Calculated properties

With r²SCAN+rVV10, we obtain for the reaction O-H* + BMe3 → O-BMe2* + CH4 (first ligand exchange) on hydroxylated α-cristobalite SiO2(101) (single silanols, 4.9 OH/nm²) (computational cell spanning 1.63 nm^2) (remark: not checked against measurements) a reactant adsorption energy (negative if bound) of -0.40 eV, a ΔE_rxn (separated reactants → separated products) of -1.53 eV, a relative energy of the adsorbed product state before desorption (separated reactants = 0) of -1.69 eV and a desorption energy of the gas-phase product of 0.16 eV.
With r²SCAN+rVV10, we obtain for the etch step *TiCl3 + HCl(g) → *TiCl3-Cl + H (on 1 O) (HCl splitting its H-Cl bond; once the site has reacted with 3 HCl) on bare anatase TiO2(101) (in-plane supercell area: 1.16 nm2) (remark: not checked against measurements) an adsorption energy before reaction (negative if bound) of -0.70 eV.